First-principles data

compound, space group, case, theory, remark, result, measured
Nb2Cu3O8, P-1, "(0 0 1) face, t_film = 5.8 Å", MACE-MPA-0 (machine-learned potential), not the ground state, surface energy 0.41 J/m², -
Sn4ZnPd3La2, C222, "Al substitutional on Sn (Al_Sn) (site 1 of 3), on 1 of 12 sublattice sites", hybrid DFT (HSE06), -, density of states within about 0.4 eV of the Fermi level 0.340 states/eV per atom, -
RbIO3, Pmn2_1, "P substitutional on O (P_O) (2-fold site), on 1 of 24 sublattice sites", DFT (r2SCAN), -, net spin moment of the cell 1 μB; largest spin moment on one atom 0.497 μB, -
PdTi4S8, C2/m, "Cl substitutional on S (Cl_S) (site 1 of 3), on 1 of 16 sublattice sites", r2SCAN+SOC, -, density of states within about 0.4 eV of the Fermi level 0.414 states/eV per atom, -
Sc3Mg5, Cmmm, "Mn substitutional on Sc (Mn_Sc) (14-fold site), on 1 of 12 sublattice sites", optPBE-vdW, doubtful, net spin moment of the cell 3.095 μB, -
Pd2Co5Fe, P3m1, "(11-20) face, t_film = 3.8 Å", DFT (r2SCAN), -, surface energy 2.07 J/m², -
IrTa, I4_1/amd, "(1 0 0) face, t_film = 9.7 Å", hybrid DFT (HSE06), -, density of states within about 0.2 eV of the Fermi level 0.533 states/eV per atom, -
Fe3RuCo2Ni2, Fmm2, -, hybrid DFT (HSE06), -, net moment 1.93 μB per atom, -
MnScSi, Pnma, -, DFT (r2SCAN), -, lattice constant a 6.717 Å; lattice constant b 3.851 Å; lattice constant c 7.770 Å; density 4.230 g/cm³; mean distance to the nearest neighbour 2.601 Å; mean distance from Si to its 9 nearest neighbours 2.686 Å, "MnScSi (Fe2P type, P-62m): density = 4.44 g/cm³ (X-ray density, X-ray diffraction)"
Zr2PbBaO6, Cm, "neutral Cu in an interstitial position (Cu_i), vs. pure elements, 30 atoms/cell", r2SCAN+rVV10, -, defect formation energy 2.90 eV, -
Ga4NAs2Sb, I-42m, "(1 0 0) face, t_film = 8.3 Å", DFT-PBEsol, "doubtful: the cells may differ in a second way, such as a distortion that only some of them made, so their differences needn't come from the stated change", work function 4.50 eV, -
Co4ScSb2, P4_2/mnm, "(1 0 0) face, t_film = 7.3 Å", DFT-PBEsol, -, surface energy 1.46 J/m², -